Calculated properties

An In atom (bonded to 5 O; to 6 O without the defect; 2.58 Å from the defect) at an O vacancy holding one H (charge +1; as H on metal; the missing O was bonded to 2 In, 1 Ga and 1 Zn; nearest metals Ga at 1.6 Å, Zn at 2.0 Å, In at 2.2 Å, In at 2.6 Å and Zn at 3.3 Å) in amorphous InGaZnO4 (cooled at 3 K/ps) was studied in r2SCAN meta-GGA (remark: such values missed their lab check, which had only other elements; a learned potential made the glass), where its ¹¹⁵In NMR quadrupolar coupling parameter C_Q equals -263 MHz and its electric-field-gradient (EFG) asymmetry η equals 0.08.